compound; method; Al-F distance in the transition state (breaking bond) [Å]; magnitude of the transition state's imaginary frequency (rigid slab) [cm-1]; net Bader charge on the adsorbate in the transition state [e]; zero-point correction to the forward barrier [eV]
the reaction AlH(CH3)F* → AlH(CH3)* + F* on Al-terminated γ-TiAl(110); rev-vdW-DF2; 2.42; 80; -1.30; 0.01